First-principles data

Task: estimate the RPBE result for interstitial C at the Σ7 (321)[-111] symmetric tilt grain boundary in bcc W (one C atom per 0.38 nm² of boundary, pulled along its normal at 0 K with the lateral lattice held, 60-site bicrystal 5.5 Å across at its narrowest with boundaries 13 Å apart, strain counted from the clean bicrystal's length, tension positive) (remark: not fully relaxed; a rearranged structure's, as it has already given way in part).
Answer: normal component of stress at 17.25% extension 18.1 GPa and normal component of stress at 21% extension 17.9 GPa

Task: estimate the DFT (r2SCAN) result for Al substituting for Cu at the Σ5 (310)[001] symmetric tilt grain boundary in fcc Cu (one Al atom per 0.20 nm² of boundary, pulled along its normal at 0 K with the lateral lattice held, 40-site bicrystal 3.6 Å across at its narrowest with boundaries 12 Å apart, strain counted from the clean bicrystal's length, tension positive) (remark: not fully relaxed).
Answer: normal component of stress at 21% extension 11.8 GPa

Task: estimate the DFT-PBEsol result for the Σ11 (113)[1-10] symmetric tilt grain boundary in fluorite NiSi2 (pulled along its normal at 0 K with the lateral lattice held, 42-site bicrystal 3.8 Å across at its narrowest with boundaries 12 Å apart, 450 eV cutoff, strain counted from the clean bicrystal's length, tension positive).
Answer: normal component of stress at 0% extension 0.8 GPa, normal component of stress at 3% extension 7.1 GPa, normal component of stress at 6% extension 12.1 GPa, normal component of stress at 9% extension 16.1 GPa and normal component of stress at 12% extension 19.2 GPa

Task: estimate the DFT-PBEsol result for the Σ5 (210)[001] symmetric tilt grain boundary in L12 Al3Sc (pulled along its normal at 0 K with the lateral lattice held, 56-site bicrystal 4.1 Å across at its narrowest with boundaries 13 Å apart, 450 eV cutoff, strain counted from the clean bicrystal's length, tension positive).
Answer: normal component of stress at 18% extension 12.9 GPa